DFT results

Q: What does DFT (r2SCAN) give for a (101)-oriented surface of tetragonal Ga2 Pd5 Y1 [I4/mmm, tetragonal] (outermost layer half a layer of Pd, subsurface Pd and Ga)?
A: The E_surf is 1.45 J/m².

Q: What does DFT (r2SCAN) give for the (011) surface of Tm3Fe4Ge4 [Immm] (ending in Tm over Fe)?
A: The E_surf is 1.36 J/m².

Task: estimate the DFT (r2SCAN) result for a (011)-oriented surface of monoclinic Ca1 Ge1 O5 Si1 [C2/c, monoclinic] (outermost layer O, subsurface 2 O and CaO).
Answer: E_surf 1.50 J/m²

Q: What does DFT (r2SCAN) give for a (310)-oriented surface of skutterudite IrP3 (outermost layer half a layer of Ir, subsurface P)?
A: The E_surf is 1.80 J/m².

Q: What does DFT (r2SCAN) give for a (101)-oriented surface of tetragonal Co1 Er1 Ga5 [P4/mmm, tetragonal] (outermost layer half a layer of Er, subsurface Ga)?
A: The E_surf is 1.40 J/m².

Q: What does DFT (r2SCAN) give for a (11-20)-oriented surface of trigonal Ag2 Ga1 In1 O4 [P-3m1, trigonal] (outermost layer Ag2 Ga1 In1 O4, subsurface Ag2 Ga1 In1 O4)?
A: The E_surf is 0.79 J/m².

Task: estimate the DFT (r2SCAN) result for the (110) surface of ThAu2In [Fm-3m] (ending in ThAu2In over ThAu2In).
Answer: E_surf 1.04 J/m²

Q: What does DFT (r2SCAN) give for a (001)-oriented surface of monoclinic CsHSO4 (outermost layer H, subsurface O)?
A: The E_surf is 0.13 J/m².

Q: What does DFT (r2SCAN) give for a (105)-oriented surface of tetragonal Ba3 F2 In2 O5 [I4/mmm, tetragonal] (outermost layer half a layer of BaIn2O2, subsurface Ba)?
A: The E_surf is 0.82 J/m².

Q: What does r²SCAN+U+rVV10 give for a (10-1)-oriented surface of monoclinic K2Co(CO3)2·4H2O [P2_1/c, monoclinic] (outermost layer 2 H, subsurface half a layer of O4H4, O and KC)?
A: The E_surf is 0.42 J/m².

Task: estimate the DFT (r2SCAN) result for a (110)-oriented surface of cubic Hf3 N4 Ti1 [Pm-3m, cubic] (outermost layer half a layer of Hf2N2, subsurface HfTiN2).
Answer: E_surf 2.24 J/m²

Q: What does DFT (r2SCAN) give for a (010)-oriented surface of orthorhombic Ag1 B1 Hg2 S4 [Pmn2_1, orthorhombic] (outermost layer 2 S, subsurface 2 Hg)?
A: The E_surf is 0.23 J/m².

Q: What does DFT (r2SCAN) give for a (001)-oriented surface of orthorhombic Ni5 Sc6 [Immm, orthorhombic] (outermost layer half a layer of Sc2Ni, subsurface Sc2Ni and Ni)?
A: The E_surf is 1.28 J/m².

Q: What does DFT (r2SCAN) give for a (10-10)-oriented surface of trigonal O1 Sc6 [P-31m, trigonal] (outermost layer 2 Sc, subsurface Sc2O)?
A: The E_surf is 1.37 J/m².

Task: estimate the DFT (r2SCAN) result for a (103)-oriented surface of tetragonal Ag2 Sn2 Sr1 [I4/mmm, tetragonal] (outermost layer Ag, subsurface Sn).
Answer: E_surf 0.60 J/m²

Q: What does DFT (r2SCAN) give for a (100)-oriented surface of orthorhombic B2 Ba1 Ga2 O7 [Cmcm, orthorhombic] (outermost layer half a layer of BaO, subsurface B)?
A: The E_surf is 1.08 J/m².